Relaxed structures from a DFT study of these cases:
- P on Si's site with added H near the interface of Si4O5N2 on Si(001)
- P on Si's site near the interface of Si4O5N2 on Si(001)

They can include metastable forms and reference structures, such as a clean host or a free molecule. Learned potentials proposed many of the starting structures, and made any amorphous part.

A periodic cell (H7N22O54PSi153), relaxed in r2SCAN:
237
Lattice="11.5491 0 0 0 11.5491 0 -0.5436 -0.5228 28.8671" pbc="T T T"
O 10.898 7.311 0.134
O 3.294 11.342 0.332
O 0.398 11.376 0.31
Si 9.288 3.832 0.514
Si 10.302 11.42 0.507
O 5.114 6.041 0.594
Si 4.937 11.267 0.626
Si 2.165 3.582 0.7
Si 4.554 7.559 0.656
Si 5.143 3.285 0.833
Si 9.468 7.47 0.999
Si 2.26 7.613 1.03
Si 1.843 11.376 1.137
Si 9.563 1.803 1.806
O 5.557 8.093 1.827
Si 5.459 5.247 2.03
Si 9.564 9.594 1.975
Si 5.478 1.469 2.147
Si 1.801 5.555 2.053
Si 9.409 5.516 2.188
Si 1.84 1.843 2.268
Si 5.541 9.682 2.282
Si 1.821 9.451 2.397
Si 7.586 1.743 3.265
Si 11.347 1.879 3.425
Si 7.409 5.61 3.385
Si 11.405 5.581 3.437
Si 7.622 9.673 3.394
Si 3.663 5.588 3.525
Si 11.345 9.483 3.534
Si 3.704 1.743 3.658
Si 3.702 9.596 3.748
Si 7.507 3.676 4.736
Si 7.513 7.621 4.69
Si 11.366 -0.073 4.807
Si 7.591 -0.042 4.827
Si 11.365 7.523 4.821
Si 3.712 3.712 4.934
Si 11.384 3.727 4.872
Si 3.713 7.544 4.884
Si 3.657 -0.079 5.079
Si 9.417 7.565 6.137
Si 5.678 -0.087 6.249
Si 9.48 -0.073 6.215
Si 5.662 3.707 6.232
Si 9.422 3.735 6.176
Si 1.748 7.567 6.193
Si 5.662 7.586 6.184
Si 1.678 -0.08 6.276
Si 1.755 3.715 6.251
Si 9.436 5.672 7.547
Si 9.458 9.505 7.524
Si 1.741 1.819 7.636
Si 5.654 1.81 7.625
Si 9.464 1.833 7.593
Si 1.763 5.667 7.588
Si 5.669 5.668 7.564
Si 1.724 9.504 7.551
Si 5.642 9.507 7.566
Si 3.701 1.802 8.947
Si 3.717 5.682 8.927
Si 11.373 5.686 8.934
Si 3.669 9.53 8.883
Si 7.56 9.518 8.931
Si 11.373 9.521 8.92
Si 7.562 1.815 8.993
Si 11.377 1.826 8.98
Si 7.557 5.687 8.958
Si -0.154 -0.121 10.325
Si 3.685 -0.132 10.295
Si 7.554 -0.134 10.339
Si 3.713 3.738 10.281
Si -0.155 3.759 10.303
Si 7.561 3.768 10.309
Si -0.15 7.631 10.301
Si 3.681 7.639 10.279
Si 7.557 7.619 10.32
Si 1.788 3.733 11.642
Si 5.631 3.772 11.65
Si 5.6 7.698 11.644
Si 1.787 -0.126 11.697
Si 5.594 -0.137 11.672
Si 9.485 -0.128 11.707
Si 9.482 3.748 11.66
Si 1.772 7.62 11.691
Si 9.494 7.655 11.67
Si 9.549 5.703 12.947
Si 5.543 5.761 12.93
Si 1.777 1.823 13.038
Si 5.632 1.813 12.97
Si 9.461 1.823 13.023
Si 1.776 5.646 13
Si 1.83 9.527 13.119
Si 9.496 9.527 13.132
Si 5.635 9.556 13.146
Si 7.546 5.847 14.097
Si 3.748 1.926 14.347
Si -0.177 1.793 14.386
Si 7.523 1.78 14.371
Si -0.124 5.576 14.387
Si 3.667 5.752 14.399
Si -0.103 9.487 14.482
Si 7.583 9.662 14.546
Si 3.735 9.537 14.575
Si 7.336 3.904 15.296
Si 3.826 0.076 15.735
Si 7.548 7.603 15.665
Si -0.163 -0.093 15.793
Si -0.284 3.649 15.815
Si 3.681 3.831 15.761
Si 0.016 7.479 15.753
Si 7.682 0.046 16.049
Si 3.623 7.551 15.975
Si 9.068 3.864 16.753
Si 5.662 4.495 16.85
Si 9.532 7.087 16.845
Si 1.848 -0.084 16.938
H 1.779 1.91 16.972
Si 1.745 3.426 17.044
Si 5.732 6.859 16.983
O 2.034 9.803 17.182
Si 5.642 0.092 17.259
P 1.706 6.994 17.271
N 9.281 5.424 17.422
Si 9.716 -0.057 17.497
O 8.338 2.78 17.81
O 5.475 10.234 18.13
N 5.677 1.433 18.428
O 6.112 4.025 18.396
O 9.543 10.147 18.407
O 6.241 7.023 18.539
N 9.862 7.545 18.503
Si 1.928 8.931 18.547
O 10.201 1.076 18.605
Si 6.943 2.646 18.649
O 1.971 3.715 18.65
Si 9.668 5.912 18.997
Si 1.866 0.104 19.227
O 3.445 8.767 19.183
Si 9.462 8.89 19.441
Si 4.474 10.004 19.409
N 3.586 -0.052 19.541
O 10.995 5.168 19.548
N 1.155 10.089 19.676
Si 4.568 1.35 19.788
Si 7.124 7.062 19.898
N 1.023 1.471 19.952
N 7.862 8.634 20.021
Si 10.852 1.265 20.095
O 7.435 2.304 20.146
Si 1.907 2.955 20.096
N 8.402 5.861 20.132
N 3.487 2.502 20.608
O 10.502 8.966 20.725
O 5.406 9.655 20.688
O 7.553 -0.34 20.769
H 2.235 6.467 20.833
O 10.675 -0.087 20.947
Si 0.279 5.362 20.932
O 1.293 6.639 20.896
O 10.124 2.424 20.971
H 6.125 6.892 20.953
Si 7.004 9.707 21.024
Si 0.061 10.131 21.023
O 1.179 4 21.133
Si 7.059 1.138 21.238
N 5.382 1.135 21.34
Si 8.875 5.546 21.753
H 2.942 0.446 22.079
Si 3.892 1.56 22.082
N 10.593 5.7 22.08
O 8.464 4.058 22.233
Si 9.197 2.619 22.311
O 7.993 1.539 22.494
O 0.805 10.284 22.483
O 8.006 6.627 22.586
O 7.24 9.227 22.57
Si 7.159 7.788 23.317
O 5.575 7.398 23.376
O 3.931 2.022 23.646
O 10.113 2.5 23.625
Si 10.866 6.1 23.731
H 1.107 4.613 23.78
O 10.722 7.701 24.019
Si 1.038 10.83 24.027
N 0.787 5.42 24.302
O 3.185 8.079 24.325
O 2.505 -0.089 24.377
O 0.002 0.476 24.384
H 7.008 4.361 24.381
O 9.57 5.498 24.514
Si 4.658 7.511 24.703
Si 3.562 1.026 24.921
Si 10.53 1.617 24.909
N 7.771 7.746 24.921
N 0.833 9.45 25.029
N 7.037 4.954 25.199
Si 8.31 6.084 25.343
Si 10.861 8.723 25.282
O 4.907 0.278 25.421
O 4.539 6.042 25.417
O 9.748 9.881 25.413
Si 2.141 8.481 25.517
O 9.271 0.895 25.629
N 5.328 8.643 25.815
O -0.38 2.666 25.96
Si 1.289 5.522 25.952
Si 7.012 8.844 26.035
N 7.256 10.566 26.029
O 3.005 1.935 26.14
Si 5.673 5.156 26.203
O 1.757 7.051 26.188
Si 8.897 10.994 26.247
O 2.416 4.443 26.391
O 2.889 9.367 26.639
Si 5.918 -0.065 26.659
O 10.856 7.874 26.657
N 5.045 3.677 26.814
Si 3.356 3.277 27.021
N -0.059 5.215 26.992
N 8.809 6.167 26.963
Si 4.392 9.126 27.162
O 6.474 1.316 27.311
Si -0.423 3.558 27.313
O 6.244 6.051 27.446
Si 10.415 6.495 27.401
O 7.401 8.398 27.556
O 9.223 10.969 27.84
Si 6.029 2.758 27.947
N 5.056 10.559 27.869
Si 7.579 6.818 27.97
O 9.752 3.468 28.124
O 4.331 7.918 28.22
O 0.626 2.851 28.305
H 1.19 7.32 28.541
O 7.343 3.48 28.553
N 3.136 2.988 28.737

A periodic cell (H7N22O54PSi153, charge +2), relaxed in HSE06:
237
Lattice="11.5491 0 0 0 11.5491 0 -0.5436 -0.5228 28.8671" pbc="T T T"
O 10.918 7.285 0.156
O 3.304 11.319 0.339
O 0.395 11.351 0.322
Si 10.304 11.417 0.513
Si 9.302 3.833 0.572
O 5.159 6.032 0.609
Si 4.943 11.248 0.629
Si 2.201 3.563 0.66
Si 4.576 7.537 0.674
Si 5.189 3.291 0.827
Si 9.477 7.442 0.993
Si 2.276 7.584 1.032
Si 1.847 11.35 1.13
Si 9.566 1.786 1.822
O 5.546 8.072 1.868
Si 5.471 5.238 2.045
Si 1.797 5.523 2.034
Si 9.556 9.573 1.961
Si 5.482 1.459 2.134
Si 1.844 1.828 2.238
Si 9.381 5.513 2.225
Si 5.531 9.665 2.297
Si 1.818 9.422 2.389
Si 7.582 1.718 3.26
Si 11.357 1.858 3.415
Si 7.393 5.602 3.416
Si 11.403 5.555 3.426
Si 7.62 9.65 3.387
Si 3.649 5.56 3.511
Si 11.336 9.453 3.518
Si 3.701 1.723 3.635
Si 3.687 9.569 3.748
Si 7.495 3.646 4.728
Si 7.497 7.608 4.697
Si 7.581 -0.068 4.814
Si 11.353 7.493 4.807
Si 11.359 11.447 4.784
Si 3.699 3.686 4.915
Si 11.376 3.702 4.859
Si 3.695 7.512 4.872
Si 3.641 11.45 5.06
Si 9.403 7.527 6.125
Si 9.471 -0.107 6.192
Si 1.743 3.683 6.231
Si 5.645 3.672 6.21
Si 9.409 3.699 6.156
Si 1.731 7.53 6.178
Si 5.64 7.552 6.175
Si 5.662 11.425 6.222
Si 1.661 11.435 6.252
Si 5.647 5.626 7.543
Si 9.411 5.629 7.532
Si 1.703 9.47 7.524
Si 5.616 9.472 7.541
Si 9.438 9.468 7.497
Si 1.717 1.783 7.606
Si 5.628 1.77 7.588
Si 9.445 1.796 7.564
Si 1.74 5.628 7.569
Si 3.677 1.756 8.905
Si 7.533 1.77 8.946
Si 11.354 1.783 8.947
Si 3.695 5.633 8.901
Si 7.528 5.631 8.943
Si 11.347 5.633 8.911
Si 3.644 9.49 8.852
Si 7.535 9.469 8.898
Si 11.35 9.48 8.887
Si 3.685 3.68 10.244
Si 3.655 7.595 10.239
Si -0.188 -0.164 10.286
Si 3.658 -0.17 10.254
Si 7.52 -0.173 10.283
Si -0.187 3.701 10.279
Si 7.518 3.699 10.285
Si -0.186 7.586 10.259
Si 7.523 7.57 10.29
Si 1.756 -0.168 11.644
Si 5.569 -0.175 11.619
Si 9.439 -0.166 11.649
Si 1.764 3.658 11.605
Si 5.584 3.695 11.63
Si 9.441 3.661 11.623
Si 1.738 7.562 11.632
Si 9.463 7.6 11.632
Si 5.562 7.652 11.613
Si 1.743 5.584 12.932
Si 9.488 5.622 12.878
Si 5.508 5.697 12.876
Si 5.59 1.736 12.965
Si 9.409 1.746 13.012
Si 1.74 1.753 13.016
Si 1.794 9.473 13.04
Si 5.622 9.531 13.09
Si 9.421 9.498 13.06
Si 7.5 5.786 14.045
Si 3.695 1.78 14.347
Si -0.17 5.431 14.282
Si 3.624 5.658 14.337
Si -0.211 1.68 14.361
Si 7.473 1.723 14.373
Si -0.159 9.463 14.355
Si 3.7 9.507 14.479
Si 7.542 9.643 14.517
Si 7.306 3.863 15.269
Si -0.195 7.415 15.493
Si 7.496 7.56 15.581
Si 3.677 3.723 15.702
Si -0.22 -0.216 15.8
Si 3.747 -0.071 15.803
Si 11.185 3.541 15.784
Si 3.757 7.534 15.827
Si 7.612 0 16.059
Si 9.01 3.862 16.759
Si 5.626 4.437 16.818
Si 9.437 7.089 16.802
P 1.666 7.315 16.832
Si 1.709 3.357 16.945
Si 1.739 0.08 17.014
H 1.713 1.707 16.957
Si 5.774 6.791 16.988
Si 5.578 -0.016 17.322
N 9.266 5.431 17.405
H 1.688 6.013 17.387
Si 9.659 -0.034 17.491
O 8.28 2.754 17.78
O 1.355 8.275 18.053
O 5.346 10.129 18.191
N 5.633 1.36 18.436
O 6.035 3.953 18.356
N 9.766 7.628 18.422
O 9.471 10.222 18.445
O 10.244 1.116 18.536
O 1.971 3.618 18.521
O 6.289 6.977 18.521
Si 6.889 2.597 18.626
Si 9.672 5.996 18.954
Si 1.845 -0.008 19.404
O 11.102 5.411 19.426
Si 9.38 8.94 19.432
O 3.404 8.693 19.52
Si 4.429 9.961 19.544
N 3.557 -0.083 19.599
Si 1.795 8.479 19.647
Si 4.542 1.334 19.816
Si 7.134 7.068 19.92
N 1.031 1.498 19.953
N 7.797 8.673 20.023
Si 10.845 1.328 20.052
O 7.402 2.312 20.115
Si 1.926 3.032 20.062
N 8.471 5.924 20.131
N 1.182 10.052 20.073
O 1.321 7.122 20.454
N 3.479 2.524 20.591
O 10.392 9.04 20.744
O 7.549 -0.297 20.821
Si 0.424 5.719 20.763
O 5.406 9.712 20.794
O 10.586 0.003 20.918
O 10.145 2.507 20.905
O 1.344 4.338 20.91
H 6.116 6.848 20.946
Si 7.008 9.75 21.086
Si -0.115 10.217 21.212
N 5.367 1.167 21.349
Si 7.05 1.189 21.255
Si 9.021 5.668 21.746
N 10.77 5.913 22.001
H 2.911 0.514 22.087
Si 3.887 1.607 22.105
O 8.651 4.172 22.22
Si 9.259 2.685 22.287
O 7.995 1.673 22.463
O 8.089 6.73 22.526
O 7.297 9.278 22.609
O 0.542 10.387 22.679
Si 7.217 7.824 23.331
O 5.635 7.436 23.367
O 10.18 2.444 23.573
O 3.961 2.044 23.66
Si 10.972 6.189 23.714
H 1.19 4.676 23.764
O 10.82 7.767 24.067
Si 1.015 10.9 24.185
H 7.082 4.371 24.341
N 0.858 5.466 24.3
O 3.234 8.09 24.341
O 2.518 -0.048 24.363
O 9.631 5.567 24.402
O 0.055 0.56 24.627
Si 4.711 7.511 24.7
Si 3.59 1.039 24.937
N 7.832 7.754 24.919
Si 10.487 1.667 24.96
N 0.89 9.49 25.13
N 7.116 4.957 25.161
Si 8.386 6.093 25.309
O 4.916 0.259 25.428
O 4.615 6.025 25.371
Si 10.916 8.763 25.355
Si 2.205 8.498 25.549
O 9.795 9.915 25.451
O 9.211 0.915 25.605
N 5.38 8.615 25.834
O 11.002 2.783 25.989
Si 1.349 5.544 25.962
Si 7.059 8.832 26.047
N 7.274 10.552 26.037
O 3.043 1.957 26.142
Si 5.744 5.144 26.168
O 1.807 7.071 26.203
Si 8.902 11.015 26.26
O 2.477 4.465 26.378
Si 5.929 -0.086 26.667
O 10.898 7.908 26.716
O 2.963 9.365 26.664
N 5.104 3.677 26.798
N 8.884 6.159 26.926
Si 3.409 3.298 27.018
N 0.008 5.25 27.004
Si 4.456 9.095 27.188
O 6.474 1.297 27.308
Si -0.395 3.615 27.36
O 6.31 6.029 27.415
Si 10.469 6.509 27.422
O 7.466 8.375 27.553
O 9.229 11.018 27.849
Si 6.076 2.752 27.934
Si 7.642 6.79 27.937
N 5.097 10.535 27.891
O 0.718 2.838 28.218
O 4.38 7.896 28.248
O 9.886 3.597 28.325
O 7.431 3.426 28.496
H 1.215 7.295 28.542
N 3.19 3.003 28.731

A periodic cell (H7N22O54PSi153, charge +2), relaxed in HSE06:
237
Lattice="11.5491 0 0 0 11.5491 0 -0.5436 -0.5228 28.8671" pbc="T T T"
O 10.92 7.281 0.158
O 3.305 11.321 0.338
O 0.398 11.354 0.323
Si 10.307 11.418 0.518
Si 9.306 3.832 0.568
O 5.16 6.033 0.611
Si 4.945 11.25 0.63
Si 2.201 3.565 0.666
Si 4.579 7.54 0.675
Si 5.186 3.291 0.832
Si 9.48 7.444 0.998
Si 2.279 7.585 1.037
Si 1.85 11.353 1.133
Si 9.57 1.789 1.825
O 5.554 8.077 1.864
Si 5.473 5.24 2.048
Si 1.803 5.525 2.043
Si 9.56 9.576 1.966
Si 5.484 1.46 2.137
Si 1.847 1.83 2.242
Si 9.388 5.513 2.225
Si 5.536 9.668 2.297
Si 1.821 9.425 2.391
Si 7.586 1.722 3.263
Si 11.36 1.863 3.419
Si 7.398 5.603 3.419
Si 11.406 5.56 3.435
Si 7.623 9.654 3.391
Si 3.655 5.565 3.52
Si 11.341 9.457 3.523
Si 3.704 1.727 3.639
Si 3.691 9.573 3.749
Si 7.499 3.649 4.735
Si 7.501 7.612 4.702
Si 7.585 -0.063 4.818
Si 11.356 7.499 4.817
Si 11.364 11.453 4.787
Si 3.705 3.688 4.923
Si 11.38 3.705 4.866
Si 3.701 7.519 4.88
Si 3.644 11.454 5.062
Si 9.405 7.537 6.136
Si 9.476 -0.1 6.195
Si 1.749 3.687 6.239
Si 5.651 3.674 6.22
Si 9.412 3.702 6.165
Si 1.736 7.539 6.187
Si 5.646 7.561 6.184
Si 5.664 11.431 6.224
Si 1.666 -0.107 6.257
Si 5.651 5.632 7.549
Si 9.416 5.634 7.536
Si 1.708 9.48 7.533
Si 9.441 9.483 7.507
Si 1.724 1.787 7.616
Si 5.632 1.77 7.599
Si 9.449 1.798 7.575
Si 1.746 5.634 7.575
Si 5.62 9.487 7.551
Si 3.683 1.76 8.92
Si 3.7 5.64 8.909
Si 7.533 5.639 8.947
Si 11.352 5.639 8.915
Si 3.648 9.505 8.864
Si 7.538 9.498 8.911
Si 11.354 9.494 8.896
Si 7.537 1.766 8.958
Si 11.36 1.787 8.957
Si 3.66 7.605 10.242
Si -0.18 -0.155 10.305
Si 3.659 -0.162 10.28
Si 7.524 -0.16 10.331
Si -0.181 3.709 10.284
Si 3.689 3.688 10.254
Si 7.52 3.699 10.281
Si -0.178 7.594 10.259
Si 7.529 7.59 10.278
Si 1.768 3.661 11.614
Si 5.595 3.7 11.634
Si 9.438 3.661 11.617
Si 1.743 7.571 11.635
Si 9.464 7.62 11.619
Si 5.577 7.676 11.602
Si 1.757 -0.157 11.675
Si 5.557 -0.154 11.666
Si 9.462 -0.15 11.689
Si 9.475 5.637 12.84
Si 5.533 5.72 12.849
Si 1.755 5.593 12.931
Si 1.738 1.77 13.046
Si 5.563 1.77 13.011
Si 9.437 1.777 13.049
Si 1.799 9.47 13.057
Si 5.61 9.524 13.117
Si 9.448 9.49 13.081
Si 7.512 5.792 14.044
Si -0.202 5.425 14.23
Si 3.67 5.675 14.3
Si -0.19 1.715 14.427
Si 7.48 1.732 14.376
Si 3.665 1.816 14.414
Si -0.137 9.446 14.399
Si 3.685 9.491 14.52
Si 7.555 9.652 14.515
Si 7.31 3.871 15.274
Si -0.104 7.357 15.5
Si 7.484 7.576 15.587
Si 3.631 3.809 15.73
Si -0.191 -0.217 15.812
Si 3.728 -0.076 15.811
Si 11.241 3.622 15.825
Si 3.713 7.486 15.854
Si 7.618 0.002 16.057
Si 9.027 3.858 16.749
Si 9.459 7.034 16.714
Si 5.62 4.438 16.808
P 1.688 6.864 16.881
Si 1.742 0.21 17.008
H 1.715 1.715 17.015
Si 1.698 4.258 17.036
Si 5.756 6.781 16.979
Si 5.575 -0.026 17.295
N 9.262 5.443 17.435
Si 9.671 -0.039 17.473
O 8.29 2.764 17.78
O 1.307 7.821 18.157
O 5.368 10.112 18.169
O 6.034 3.945 18.347
H 10.944 7.827 18.328
N 5.636 1.343 18.421
N 9.938 7.646 18.438
O 9.496 10.195 18.436
O 10.224 1.099 18.541
O 6.29 6.954 18.519
Si 6.886 2.586 18.609
O 1.969 3.75 18.557
Si 9.715 5.937 18.974
Si 1.849 -0.056 19.334
O 11.158 5.426 19.45
O 3.414 8.643 19.431
Si 9.367 8.987 19.486
Si 4.428 9.928 19.497
N 3.559 -0.124 19.589
Si 1.829 8.36 19.651
Si 4.538 1.302 19.793
N 1.049 1.482 19.922
Si 7.121 7.033 19.911
Si 10.872 1.309 20.036
Si 1.931 3.026 20.034
N 7.794 8.641 19.99
N 1.191 9.957 20.006
O 7.401 2.293 20.099
N 8.507 5.945 20.123
N 3.487 2.505 20.559
O 1.371 7.081 20.603
O 7.538 -0.329 20.788
Si 0.46 5.682 20.831
O 10.391 9.023 20.767
O 5.394 9.649 20.758
O 10.636 -0.036 20.886
O 10.157 2.472 20.903
O 1.332 4.281 20.97
H 6.124 6.805 20.952
Si 6.986 9.725 21.06
Si 7.045 1.165 21.23
Si -0.058 10.185 21.188
N 5.364 1.134 21.331
Si 9.027 5.654 21.76
N 10.765 5.89 22.021
H 2.902 0.508 22.073
Si 3.884 1.594 22.08
O 8.641 4.149 22.18
Si 9.256 2.66 22.27
O 7.999 1.637 22.438
O 8.075 6.71 22.517
O 7.294 9.25 22.574
O 0.605 10.364 22.647
Si 7.209 7.81 23.327
O 5.627 7.427 23.364
O 3.967 2.036 23.637
O 10.158 2.45 23.575
Si 10.966 6.174 23.732
H 1.139 4.622 23.797
O 10.817 7.752 24.08
Si 1.029 10.893 24.166
N 0.853 5.449 24.305
O 3.233 8.089 24.337
O 2.524 -0.049 24.362
H 7.08 4.356 24.357
O 9.613 5.553 24.396
O 0.047 0.548 24.574
Si 4.707 7.509 24.701
Si 3.599 1.044 24.925
Si 10.493 1.66 24.949
N 7.828 7.752 24.912
N 0.889 9.489 25.119
N 7.108 4.958 25.166
Si 8.379 6.09 25.314
O 4.923 0.267 25.422
O 4.611 6.026 25.378
Si 10.918 8.76 25.361
Si 2.204 8.497 25.544
O 9.793 9.908 25.454
O 9.225 0.91 25.61
N 5.379 8.617 25.83
O 11.032 2.768 25.977
Si 1.348 5.54 25.966
Si 7.058 8.835 26.042
N 7.276 10.555 26.034
O 3.048 1.964 26.128
Si 5.74 5.145 26.176
O 1.801 7.069 26.193
Si 8.905 11.012 26.265
O 2.478 4.466 26.386
Si 5.931 -0.082 26.665
O 10.905 7.908 26.724
O 2.961 9.362 26.661
N 5.103 3.678 26.803
N 8.885 6.165 26.925
Si 3.409 3.295 27.02
N 0.003 5.243 27.002
Si 4.455 9.097 27.187
O 6.477 1.3 27.309
Si -0.395 3.604 27.353
O 6.312 6.034 27.416
Si 10.471 6.507 27.425
O 7.468 8.378 27.547
Si 6.074 2.752 27.941
Si 7.644 6.795 27.941
N 5.096 10.538 27.887
O 9.229 11.013 27.854
O 0.712 2.839 28.227
O 4.38 7.896 28.244
O 9.87 3.576 28.294
O 7.422 3.432 28.508
H 1.218 7.29 28.546
N 3.188 2.998 28.731

A periodic cell (H7N22O54PSi153, charge +1, net moment 1 μB), relaxed in HSE06:
237
Lattice="11.5491 0 0 0 11.5491 0 -0.5436 -0.5228 28.8671" pbc="T T T"
O 10.912 7.295 0.167
O 0.392 11.345 0.317
O 3.305 11.315 0.34
Si 10.301 11.419 0.509
Si 2.199 3.557 0.643
Si 9.298 3.84 0.589
O 5.159 6.027 0.608
Si 4.945 11.248 0.628
Si 4.579 7.534 0.671
Si 5.192 3.29 0.824
Si 9.469 7.446 1.001
Si 2.279 7.574 1.034
Si 1.846 11.343 1.127
Si 9.568 1.785 1.825
O 5.558 8.069 1.857
Si 5.47 5.234 2.047
Si 1.798 5.511 2.032
Si 9.555 9.575 1.964
Si 5.487 1.458 2.129
Si 1.844 1.824 2.226
Si 9.371 5.517 2.238
Si 5.536 9.661 2.293
Si 1.82 9.414 2.385
Si 7.586 1.71 3.262
Si 11.363 1.85 3.414
Si 11.404 5.545 3.429
Si 7.388 5.595 3.43
Si 7.621 9.643 3.39
Si 3.649 5.548 3.513
Si 11.34 9.442 3.516
Si 3.702 1.716 3.626
Si 3.691 9.557 3.743
Si 7.502 3.633 4.735
Si 7.501 7.601 4.706
Si 7.589 -0.077 4.816
Si 11.361 7.483 4.809
Si 11.371 11.436 4.778
Si 3.708 3.671 4.918
Si 11.384 3.69 4.862
Si 3.703 7.502 4.873
Si 3.648 11.44 5.05
Si 9.412 7.513 6.13
Si 1.754 3.666 6.234
Si 5.654 3.651 6.218
Si 9.419 3.68 6.162
Si 1.741 7.517 6.182
Si 5.646 7.54 6.182
Si 1.674 11.419 6.248
Si 5.666 11.409 6.216
Si 9.486 11.425 6.185
Si 5.659 5.609 7.546
Si 9.426 5.611 7.533
Si 1.719 9.458 7.526
Si 5.626 9.465 7.545
Si 9.456 9.458 7.498
Si 5.641 1.743 7.593
Si 1.733 1.761 7.608
Si 9.463 1.769 7.565
Si 1.754 5.611 7.571
Si 3.692 1.727 8.912
Si 7.552 1.722 8.944
Si 11.372 1.754 8.949
Si 3.709 5.613 8.905
Si 7.544 5.608 8.943
Si 11.363 5.611 8.913
Si 3.658 9.477 8.86
Si 7.552 9.464 8.896
Si 11.368 9.464 8.89
Si 3.701 3.654 10.243
Si 3.674 7.577 10.239
Si -0.165 3.674 10.275
Si 7.54 3.654 10.26
Si -0.161 7.566 10.257
Si 7.546 7.563 10.271
Si 7.545 11.346 10.321
Si -0.163 11.361 10.3
Si 3.674 11.356 10.276
Si 1.783 3.626 11.606
Si 5.616 3.645 11.607
Si 9.454 3.615 11.603
Si 1.761 7.535 11.636
Si 5.595 7.642 11.595
Si 9.481 7.589 11.617
Si 1.774 -0.195 11.671
Si 5.581 -0.204 11.654
Si 9.481 -0.198 11.686
Si 9.491 5.595 12.817
Si 5.577 5.664 12.806
Si 1.773 5.553 12.927
Si 1.756 1.732 13.038
Si 5.592 1.718 12.993
Si 9.456 1.73 13.035
Si 1.815 9.435 13.059
Si 5.626 9.486 13.121
Si 9.478 9.451 13.095
Si 7.537 5.765 14.023
Si -0.194 5.388 14.211
Si 3.723 5.591 14.251
Si -0.175 1.66 14.417
Si 3.696 1.737 14.391
Si 7.502 1.708 14.366
Si -0.103 9.388 14.424
Si 3.696 9.436 14.527
Si 7.572 9.621 14.517
Si 7.365 3.849 15.262
Si -0.065 7.291 15.525
Si 7.549 7.538 15.573
Si 3.704 3.72 15.686
Si -0.168 -0.257 15.826
Si 3.718 -0.127 15.831
Si -0.283 3.573 15.789
Si 3.762 7.394 15.807
Si 7.63 -0.009 16.052
P 1.792 6.545 16.64
Si 9.077 3.869 16.753
Si 5.666 4.417 16.782
Si 9.51 7.07 16.783
Si 1.755 4.166 16.935
H 1.737 1.683 17.002
Si 5.806 6.759 16.954
Si 1.741 0.177 17.063
Si 5.58 -0.022 17.296
N 9.3 5.437 17.432
Si 9.682 -0.023 17.476
O 8.321 2.759 17.761
O 5.35 10.131 18.181
O 6.07 3.948 18.33
H 0.052 8.092 18.3
O 0.997 8.36 18.265
N 5.658 1.361 18.406
N 9.832 7.661 18.424
O 9.446 10.247 18.447
O 10.26 1.131 18.523
O 1.992 3.773 18.502
O 6.304 6.955 18.5
Si 6.922 2.59 18.592
Si 9.708 6.016 18.968
Si 1.842 0.04 19.423
O 3.303 8.753 19.41
Si 9.367 8.974 19.436
O 11.146 5.477 19.457
Si 4.385 9.975 19.498
N 3.567 -0.045 19.586
Si 1.709 8.555 19.719
Si 4.552 1.364 19.777
N 1.041 1.584 19.945
Si 7.135 7.056 19.898
Si 10.863 1.395 20.03
Si 1.944 3.116 20.006
N 7.786 8.665 20.008
O 7.428 2.297 20.085
N 8.497 5.944 20.134
N 1.223 10.157 20.238
N 3.497 2.574 20.541
O 1.329 7.193 20.606
O 10.38 9.117 20.743
O 7.508 -0.314 20.81
Si 0.459 5.772 20.807
O 5.358 9.67 20.753
O 10.57 0.093 20.928
O 10.144 2.575 20.879
O 1.374 4.388 20.933
H 6.125 6.826 20.93
Si 6.958 9.735 21.055
Si 7.048 1.19 21.228
N 5.367 1.203 21.325
Si -0.146 10.307 21.256
Si 9.028 5.674 21.753
N 10.767 5.923 22.026
H 2.886 0.578 22.055
Si 3.881 1.655 22.059
O 8.643 4.183 22.236
Si 9.261 2.694 22.264
O 8.006 1.669 22.432
O 8.083 6.726 22.537
O 7.25 9.267 22.584
O 0.404 10.455 22.769
Si 7.2 7.822 23.321
O 5.62 7.42 23.374
O 3.964 2.063 23.631
O 10.18 2.427 23.555
Si 10.97 6.197 23.729
H 1.218 4.711 23.762
O 10.823 7.774 24.096
Si 0.985 10.943 24.231
O 2.502 -0.023 24.348
H 7.08 4.393 24.342
N 0.857 5.475 24.316
O 3.224 8.1 24.35
O 9.633 5.574 24.423
O 0.071 0.612 24.747
Si 4.699 7.514 24.703
Si 3.586 1.063 24.906
N 7.823 7.768 24.912
Si 10.459 1.698 24.973
N 7.113 4.973 25.166
N 0.886 9.516 25.158
Si 8.383 6.111 25.311
O 4.902 0.273 25.418
O 4.605 6.033 25.386
Si 10.914 8.783 25.371
O 9.788 9.932 25.453
O 9.18 0.933 25.601
Si 2.199 8.518 25.557
N 5.374 8.621 25.833
O 10.917 2.844 25.997
Si 1.348 5.563 25.973
Si 7.053 8.842 26.04
N 7.263 10.562 26.032
O 3.044 1.984 26.115
Si 5.743 5.156 26.173
O 1.8 7.092 26.215
Si 8.889 11.03 26.257
O 2.479 4.488 26.397
Si 5.916 -0.077 26.655
O 10.889 7.939 26.741
O 2.965 9.38 26.672
N 5.106 3.687 26.8
N 8.882 6.18 26.93
Si 3.41 3.307 27.011
N 0.007 5.277 27.017
Si 4.456 9.1 27.19
O 6.464 1.303 27.299
Si -0.408 3.647 27.371
O 6.309 6.038 27.422
Si 10.465 6.532 27.432
O 7.458 8.388 27.55
O 9.221 11.031 27.848
Si 6.08 2.758 27.93
Si 7.638 6.805 27.941
N 5.097 10.541 27.888
O 0.723 2.847 28.189
O 4.377 7.897 28.246
O 9.909 3.641 28.382
O 7.447 3.417 28.481
H 1.219 7.283 28.544
N 3.193 2.995 28.723
